First-principles data

According to HSE06, N on O's site next to N on O's site in hexagonal La2O3 [P-3m1] (in its lowest form at each charge) (remark: the supercell may bias an open shell's anisotropy; not checked against measurements) has a CTL (+3/+2) referenced to the valence band edge, cell volume changed hydrostatically by -1.5% of 2.395 eV, a CTL (+3/+2) referenced to the valence band edge, cell volume changed hydrostatically by +1.5% of 2.377 eV, a CTL (+3/+2) referenced to the valence band edge, -2% in-plane biaxial strain on (001) of 2.521 eV, a CTL (+3/+2) referenced to the valence band edge, +2% in-plane biaxial strain on (001) of 2.174 eV, a Fermi level above EV at which the stable charge state changes between +3 and +2, for the lowest-energy defect orientation at -1% strain under uniaxial stress along [100] of 2.410 eV and a Fermi level above EV at which the stable charge state changes between +3 and +2, for the lowest-energy defect orientation at +1% strain under uniaxial stress along [100] of 2.382 eV.
According to HSE06, La on Hf's site in HfSiO4 [I41/amd] (in its lowest form at each charge) (remark: the supercell may bias an open shell's anisotropy; not checked against measurements) has a CTL (+1/0) referenced to the valence band edge, cell volume changed hydrostatically by -1.5% of 0.305 eV, a CTL (+1/0) referenced to the valence band edge, cell volume changed hydrostatically by +1.5% of 0.333 eV, a CTL (+1/0) referenced to the valence band edge, -2% in-plane biaxial strain on (001) of 0.391 eV, a CTL (+1/0) referenced to the valence band edge, +2% in-plane biaxial strain on (001) of 0.249 eV, a Fermi level above EV at which the stable charge state changes between +1 and 0, for the lowest-energy defect orientation at -1% strain under uniaxial stress along [100] of 0.323 eV and a Fermi level above EV at which the stable charge state changes between +1 and 0, for the lowest-energy defect orientation at +1% strain under uniaxial stress along [100] of 0.293 eV.
According to HSE06, interstitial O next to interstitial O in InGaZnO4 (IGZO) [P2/m] (cation-ordered structure, lowest-energy configuration for each charge state) (remark: the pair may not be bound; not checked against measurements) has a CTL (+2/0) referenced to the valence band edge, cell volume changed hydrostatically by -1.5% of 0.714 eV, a CTL (+2/0) referenced to the valence band edge, cell volume changed hydrostatically by +1.5% of 0.823 eV, a CTL (+2/0) referenced to the valence band edge, -2% in-plane biaxial strain on (001) of 0.927 eV, a CTL (+2/0) referenced to the valence band edge, +2% in-plane biaxial strain on (001) of 0.639 eV, a (+2/0) charge transition level above the VBM at -1% strain under uniaxial stress along [100] of 0.788 eV and a (+2/0) charge transition level above the VBM at +1% strain under uniaxial stress along [100] of 0.753 eV.
At the HSE06 level, a vacancy of Si in diamond cubic Si [Fd-3m] (in its lowest form at each charge) (remark: the spin is unsure; a charge isn't stable at this strain) shows a CTL (+1/0) referenced to the valence band edge, cell volume changed hydrostatically by -1.5% of -0.014 eV and a Fermi level above EV at which the stable charge state changes between +1 and 0, for the lowest-energy defect orientation at -1% strain under uniaxial stress along [110] of -0.030 eV.
According to HSE06, a Nb-on-Al substitution in α-alumina [R-3c] (most stable configuration of each charge state) (remark: the supercell may bias an open shell's anisotropy; not checked against measurements) has a CTL (+1/0) referenced to the valence band edge, cell volume changed hydrostatically by -1.5% of 4.770 eV, a CTL (+1/0) referenced to the valence band edge, cell volume changed hydrostatically by +1.5% of 4.709 eV, a CTL (+1/0) referenced to the valence band edge, -2% in-plane biaxial strain on (001) of 4.753 eV, a CTL (+1/0) referenced to the valence band edge, +2% in-plane biaxial strain on (001) of 4.504 eV, a Fermi level above EV at which the stable charge state changes between +1 and 0, for the lowest-energy defect orientation at -1% strain under uniaxial stress along [100] of 4.758 eV and a Fermi level above EV at which the stable charge state changes between +1 and 0, for the lowest-energy defect orientation at +1% strain under uniaxial stress along [100] of 4.712 eV.
According to HSE06, the H interstitial next to a Ge-on-Al substitution in wurtzite aluminum nitride [P63mc] (most stable configuration of each charge state) (remark: the pair may not be bound; not checked against measurements) has a CTL (0/-2) referenced to the valence band edge, cell volume changed hydrostatically by -1.5% of 5.209 eV, a CTL (0/-2) referenced to the valence band edge, cell volume changed hydrostatically by +1.5% of 5.012 eV, a CTL (0/-2) referenced to the valence band edge, -2% in-plane biaxial strain on (001) of 5.383 eV, a CTL (0/-2) referenced to the valence band edge, +2% in-plane biaxial strain on (001) of 4.748 eV, a Fermi level above EV at which the stable charge state changes between 0 and -2, for the lowest-energy defect orientation at -1% strain under uniaxial stress along [100] of 5.164 eV and a Fermi level above EV at which the stable charge state changes between 0 and -2, for the lowest-energy defect orientation at +1% strain under uniaxial stress along [100] of 5.048 eV.
At the HSE06 level, a F-on-O substitution next to a F-on-O substitution in monoclinic hafnium oxide [P21/c] (most stable configuration of each charge state) (remark: the supercell may bias an open shell's anisotropy; not checked against measurements) shows a CTL (0/-1) referenced to the valence band edge, cell volume changed hydrostatically by -1.5% of 5.525 eV, a CTL (0/-1) referenced to the valence band edge, cell volume changed hydrostatically by +1.5% of 5.466 eV, a CTL (0/-1) referenced to the valence band edge, -2% in-plane biaxial strain on (001) of 5.579 eV, a CTL (0/-1) referenced to the valence band edge, +2% in-plane biaxial strain on (001) of 5.434 eV, a (0/-1) charge transition level above the VBM at -1% strain under uniaxial stress along [100] of 5.536 eV and a (0/-1) charge transition level above the VBM at +1% strain under uniaxial stress along [100] of 5.442 eV.
At the HSE06 level, a Na-on-Ga substitution in beta-gallium oxide (most stable configuration of each charge state) (remark: the supercell may bias an open shell's anisotropy; not checked against measurements) shows a CTL (-1/-2) referenced to the valence band edge, cell volume changed hydrostatically by -1.5% of 1.425 eV, a CTL (-1/-2) referenced to the valence band edge, cell volume changed hydrostatically by +1.5% of 1.422 eV, a CTL (-1/-2) referenced to the valence band edge, +2% in-plane biaxial strain on (001) of 1.324 eV and a (-1/-2) charge transition level above the VBM at +1% strain under uniaxial stress along [100] of 1.427 eV.
According to HSE06, interstitial Ru in 4H-SiC [P63mc] (in its lowest form at each charge) (remark: not checked against measurements) has a CTL (+2/+1) referenced to the valence band edge, cell volume changed hydrostatically by -1.5% of 2.130 eV, a CTL (+2/+1) referenced to the valence band edge, cell volume changed hydrostatically by +1.5% of 2.047 eV, a CTL (+2/+1) referenced to the valence band edge, -2% in-plane biaxial strain on (001) of 2.103 eV, a CTL (+2/+1) referenced to the valence band edge, +2% in-plane biaxial strain on (001) of 1.883 eV, a Fermi level above EV at which the stable charge state changes between +2 and +1, for the lowest-energy defect orientation at -1% strain under uniaxial stress along [100] of 2.003 eV and a Fermi level above EV at which the stable charge state changes between +2 and +1, for the lowest-energy defect orientation at +1% strain under uniaxial stress along [100] of 2.009 eV.
At the HSE06 level, a Se-on-Si substitution in zincblende SiGe (chemically ordered alloy, most stable configuration at every charge state) (remark: not checked against measurements) shows a CTL (+1/0) referenced to the valence band edge, cell volume changed hydrostatically by -1.5% of 0.758 eV, a CTL (+1/0) referenced to the valence band edge, cell volume changed hydrostatically by +1.5% of 0.761 eV, a CTL (+1/0) referenced to the valence band edge, -2% in-plane biaxial strain on (001) of 0.638 eV, a CTL (+1/0) referenced to the valence band edge, +2% in-plane biaxial strain on (001) of 0.571 eV, a (+1/0) charge transition level above the VBM at -1% strain under uniaxial stress along [110] of 0.685 eV and a (+1/0) charge transition level above the VBM at +1% strain under uniaxial stress along [110] of 0.715 eV.
At the HSE06 level, a Mn-on-B substitution in c-boron nitride (most stable configuration of each charge state) (remark: the spin is unsure; not checked against measurements) shows a CTL (+1/0) referenced to the valence band edge, cell volume changed hydrostatically by -1.5% of 1.857 eV, a CTL (+1/0) referenced to the valence band edge, cell volume changed hydrostatically by +1.5% of 1.711 eV, a charge transition level ε(+1/0) relative to the VBM at -2% biaxial strain in the (001) plane, most favorable defect orientation of 1.798 eV, a charge transition level ε(+1/0) relative to the VBM at +2% biaxial strain in the (001) plane, most favorable defect orientation of 1.300 eV, a Fermi level above EV at which the stable charge state changes between +1 and 0, for the lowest-energy defect orientation at -1% strain under uniaxial stress along [110] of 1.747 eV and a Fermi level above EV at which the stable charge state changes between +1 and 0, for the lowest-energy defect orientation at +1% strain under uniaxial stress along [110] of 1.652 eV.
According to HSE06, a Pt-on-Hf substitution in HfZrO4 (HZO) [Pc] (chemically ordered alloy, most stable configuration at every charge state) (remark: the supercell may bias an open shell's anisotropy; not checked against measurements) has a CTL (+1/0) referenced to the valence band edge, cell volume changed hydrostatically by -1.5% of 1.017 eV, a CTL (+1/0) referenced to the valence band edge, cell volume changed hydrostatically by +1.5% of 1.059 eV, a CTL (+1/0) referenced to the valence band edge, -2% in-plane biaxial strain on (001) of 0.987 eV, a CTL (+1/0) referenced to the valence band edge, +2% in-plane biaxial strain on (001) of 1.093 eV, a (+1/0) charge transition level above the VBM at -1% strain under uniaxial stress along [100] of 0.989 eV and a (+1/0) charge transition level above the VBM at +1% strain under uniaxial stress along [100] of 1.082 eV.
According to HSE06, C on N's site next to a vacancy of N in beta-Si3N4 [P63/m] (in its lowest form at each charge) (remark: not checked against measurements) has a CTL (+2/0) referenced to the valence band edge, cell volume changed hydrostatically by -1.5% of 0.993 eV, a CTL (+2/0) referenced to the valence band edge, cell volume changed hydrostatically by +1.5% of 1.197 eV, a CTL (+2/0) referenced to the valence band edge, -2% in-plane biaxial strain on (001) of 0.754 eV, a CTL (+2/0) referenced to the valence band edge, +2% in-plane biaxial strain on (001) of 1.450 eV, a Fermi level above EV at which the stable charge state changes between +2 and 0, for the lowest-energy defect orientation at -1% strain under uniaxial stress along [100] of 1.061 eV and a Fermi level above EV at which the stable charge state changes between +2 and 0, for the lowest-energy defect orientation at +1% strain under uniaxial stress along [100] of 1.178 eV.
According to HSE06, a missing N atom next to an O-on-N substitution in wurtzite gallium nitride (most stable configuration of each charge state) (remark: not checked against measurements) has a CTL (+1/0) referenced to the valence band edge, cell volume changed hydrostatically by -1.5% of 2.556 eV, a CTL (+1/0) referenced to the valence band edge, cell volume changed hydrostatically by +1.5% of 2.573 eV, a CTL (+1/0) referenced to the valence band edge, -2% in-plane biaxial strain on (001) of 2.518 eV, a CTL (+1/0) referenced to the valence band edge, +2% in-plane biaxial strain on (001) of 2.457 eV, a Fermi level above EV at which the stable charge state changes between +1 and 0, for the lowest-energy defect orientation at -1% strain under uniaxial stress along [100] of 2.463 eV and a Fermi level above EV at which the stable charge state changes between +1 and 0, for the lowest-energy defect orientation at +1% strain under uniaxial stress along [100] of 2.508 eV.
At the HSE06 level, substitutional O in germanium-I (most stable configuration of each charge state) shows a CTL (-1/-2) referenced to the valence band edge, cell volume changed hydrostatically by -1.5% of 0.609 eV, a CTL (-1/-2) referenced to the valence band edge, cell volume changed hydrostatically by +1.5% of 0.569 eV, a charge transition level ε(-1/-2) relative to the VBM at -2% biaxial strain in the (001) plane, most favorable defect orientation of 0.605 eV, a charge transition level ε(-1/-2) relative to the VBM at +2% biaxial strain in the (001) plane, most favorable defect orientation of 0.395 eV, a Fermi level above EV at which the stable charge state changes between -1 and -2, for the lowest-energy defect orientation at -1% strain under uniaxial stress along [110] of 0.508 eV and a Fermi level above EV at which the stable charge state changes between -1 and -2, for the lowest-energy defect orientation at +1% strain under uniaxial stress along [110] of 0.546 eV.
At the HSE06 level, a missing O atom next to an Al-on-Zr substitution in monoclinic zirconia (most stable configuration of each charge state) (remark: the supercell may bias an open shell's anisotropy; a doubtful electronic state; its two charges lie on unlike sites or axes; not checked against measurements) shows a CTL (0/-1) referenced to the valence band edge, cell volume changed hydrostatically by -1.5% of 4.536 eV, a CTL (0/-1) referenced to the valence band edge, cell volume changed hydrostatically by +1.5% of 4.594 eV, a CTL (0/-1) referenced to the valence band edge, -2% in-plane biaxial strain on (001) of 4.569 eV, a CTL (0/-1) referenced to the valence band edge, +2% in-plane biaxial strain on (001) of 4.553 eV, a (0/-1) charge transition level above the VBM at -1% strain under uniaxial stress along [100] of 4.587 eV and a (0/-1) charge transition level above the VBM at +1% strain under uniaxial stress along [100] of 4.532 eV.
At the HSE06 level, an Ag-on-Sn substitution in rutile tin dioxide (most stable configuration of each charge state) (remark: the supercell may bias an open shell's anisotropy; not checked against measurements) shows a CTL (+1/0) referenced to the valence band edge, cell volume changed hydrostatically by -1.5% of 0.934 eV, a CTL (+1/0) referenced to the valence band edge, cell volume changed hydrostatically by +1.5% of 0.839 eV, a CTL (+1/0) referenced to the valence band edge, -2% in-plane biaxial strain on (001) of 0.914 eV, a CTL (+1/0) referenced to the valence band edge, +2% in-plane biaxial strain on (001) of 0.716 eV, a (+1/0) charge transition level above the VBM at -1% strain under uniaxial stress along [100] of 0.893 eV and a (+1/0) charge transition level above the VBM at +1% strain under uniaxial stress along [100] of 0.884 eV.